Calculated properties

## NbTaCo3Ir (space group #160)
DFT-PBEsol results
magnetization M: 0.2 μB/atom

## Fe4MnCoPt4Ni2 (space group P4mm), 1 + 1 superlattice
hybrid DFT (HSE06) results
magnetization M: 1.8 μB/atom

## NiAuAg2 (space group #160)
DFT (LDA) results
magnetization M: 0.0 μB/atom

## ordered Hf0.5Ti0.5Cl3 (space group #162)
DFT (LDA) results
remark: doubtful: the k-mesh, or the interpolation on it, may be too coarse
magnetization M: 0.1 μB/atom

## CoRhPt4 (space group Cmmm), 1 + 1 superlattice
DFT-PBEsol results
magnetization M: 0.6 μB/atom

## CrWMn2O8 (space group Amm2), 1 + 1 superlattice
r²SCAN+rVV10 results
magnetization M: 0.8 μB/atom

## CrRh3Zn2 (space group #123)
DFT (r2SCAN) results
magnetization M: 0.4 μB/atom

## ZrVTe4 (space group #164), 2 + 2 superlattice
r²SCAN+D3(BJ) results
magnetization M: 0.2 μB/atom